Calculated properties

YFe2Ge2 [I4/mmm]
functional: GGA-PBEsol
theoretical density: 7.426 g/cc
avg. NN distance r_NN: 2.461 Å
mean nearest-neighbour (NN) distance of iron for a coordination number of 4: 2.310 Å

Sc6In2N [Fm-3m], neutral H interstitial, 36-atom cell, from the pure elements
functional: GGA-PBEsol
E_f: -0.8 eV

CuGe2P3 [Imm2], (100) surface, 7.6 Å film
functional: GGA-PBEsol
average DOS within approximately ±0.2 eV of the Fermi level: 0.224 states/eV per atom

Na5AuBr2Cl2 [C2/m]
functional: SOGGA
direction-averaged hole mass m_h (harmonic mean): 1.197 m0
Na5AuCl4–Na5AuBr4 mixing energy (C2/m endmembers as reference): 2.864 meV atom⁻¹

fcc Co
functional: PBEsol+SOC
net magnetic moment μ: 1.6 Bohr magnetons per atom
lab value: saturation moment per atom 1.7 μB (close-packed cubic)

Ti2N2O [Cmc2_1]
functional: evGW@r²SCAN
calculated E_g: 4.2 eV

Ni3Ge [P6_3/mmc], neutral Ni antisite on the Ge site, 24-atom cell
functional: HSE
remark: doubtful
net spin magnetisation per cell: 10.28 μ_B

MnCr2S4 [P-1], neutral S vacancy (4-fold site), 28-atom cell
functional: PBEsol+DMFT
maximum long-time d-shell magnetic moment in the paramagnetic phase: 4.521 μ_B
largest equal-time local magnetic moment of any d shell: 4.579 μ_B

CoPd, (0001) thin film, about 8 Å thick ({111} on the underlying cubic axes), with Ru for the outermost Pd
functional: HSE
net magnetic moment μ: 1.8 Bohr magnetons per atom

MgLaCuP2 [P3m1]
functional: MACE-MPA-0 (machine-learned potential)
remark: without LO-TO splitting
ω_max(Γ): 327 cm-1

Co2PtCu5 [Cmmm]
functional: r²SCAN
average DOS within approximately ±0.4 eV of the Fermi level: 0.558 states/eV per atom
spin polarisation of the electronic states near the Fermi level: -49.93 %
largest on-site spin moment: 2.013 μ_B

HfWSi [Pnma], Ni substituting for W, 1 in 8
functional: GGA-PBEsol
energy of substitution: 0.2 eV

BaHfAs2 [P6_3/mmc]
functional: HSE
average DOS within approximately ±0.4 eV of the Fermi level: 0.099 states/eV per atom

Ca2RhAgN [P4/mmm], neutral Ag antisite on the Rh site, 30-atom cell, from the pure elements
functional: GGA-PBEsol
E_f: 1.7 eV

FeCo2Pt [P4/mmm], Fe-site Zn, 12.5% Zn
functional: GGA-PBEsol
cell parameter a: 3.631 Å
c lattice constant: 3.634 Å
⟨d⟩ from the doped site to its 12 NNs: 2.600 Å
ΔV/V (per-atom volumes): 0.237 %

ScPd7Ga2 [I4/mmm], (100) surface plane, 6.0 Å film
functional: vdW-DF
work function Φ: 4.3 eV

SnGeC8 [Cm]
functional: r²SCAN
theoretical density: 5.588 g/cc
avg. NN distance r_NN: 1.652 Å
cell parameter a: 14.89 Å
unit-cell edge length b: 2.846 Å
c lattice constant: 4.184 Å
β (conventional cell): 105.6 deg

YScZn6 [P4/mmm], Zn-site Ga (next to 8 Zn), 1 in 24
functional: PET-MAD-S 1.6 (machine-learned potential)
energy of substitution: 0.0 eV

Au3InSb2 [I4/mmm], (001) surface plane, 8.6 Å film
functional: r²SCAN+D3(BJ)
average DOS within approximately ±0.2 eV of the Fermi level: 0.365 states/eV per atom

Ti2NbRuAl4 [Pmmm], neutral H interstitial, 32-atom cell
functional: HSE
average DOS within approximately ±0.4 eV of the Fermi level: 0.478 states/eV per atom

TiVO3 [R-3], Zr substituting for Ti, 1 in 8
functional: r²SCAN+rVV10
net spin magnetisation per cell: 0.000 μ_B
largest on-site spin moment: 2.011 μ_B

ZrS [P4/nmm], (100) surface plane, 5.4 Å film
functional: MS1
remark: doubtful: it includes the strain energy of another functional's geometry
surface energy γ: 1.3 J/m²

InAuAs2 [C2/m], neutral Au vacancy, 36-atom cell, from the pure elements
functional: GGA-PBEsol
E_f: 1.3 eV

Ta3NiS6 [P6322]
functional: PBEsol+DMFT
maximum long-time d-shell magnetic moment in the paramagnetic phase: 0.591 μ_B
largest equal-time local magnetic moment of any d shell: 1.101 μ_B

YScAlInN4 [P2/m]
functional: PET-OMat-S+D3(BJ) (machine-learned potential)
G_Hill: 109.0 GPa
E_Hill: 273.8 GPa
max. Γ phonon freq. (computed cell): 618.6 cm-1
YSc2InN4–YAl2InN4 mixing energy (P2/m endmembers as reference): 14.02 meV atom⁻¹
Hill-averaged Poisson ratio: 0.256
polycrystalline P-wave velocity: 7.477 km/s

ZrO2 [P42/nmc], Au substituting for Zr, 1 in 16
functional: HSE03
calculated HOMO-LUMO gap: 1.679 eV
net spin magnetisation per cell: 1 μ_B
largest on-site spin moment: 0.368 μ_B

Cd3S2Se [P6_3mc], (10-10) surface plane, 10.9 Å film
functional: GGA-PBEsol
calculated minimum direct band gap: 1.208 eV

Mg5Si3 [I4/mcm], Si-site Pb (5-fold site), 4.17% Pb
functional: HSE
average DOS within approximately ±0.4 eV of the Fermi level: 0.262 states/eV per atom

TaTe5 [Cmcm]
functional: HSE06+D3(BJ)
average DOS within approximately ±0.4 eV of the Fermi level: 0.358 states/eV per atom

Ca2Pt2Sn [C2/m], Sn-site Ge, 1 in 6
functional: HSE12s
average DOS within approximately ±0.4 eV of the Fermi level: 0.348 states/eV per atom

RuRh5Al6 [Immm], Al-site Ga (next to 6 Rh and 2 Ru), 1 in 12
functional: rev-vdW-DF2
average DOS within approximately ±0.4 eV of the Fermi level: 0.179 states/eV per atom

ThN, (001) film, about 13 Å thick, with Ti for the outermost Th
functional: GGA-PBEsol
average DOS within approximately ±0.2 eV of the Fermi level: 0.734 states/eV per atom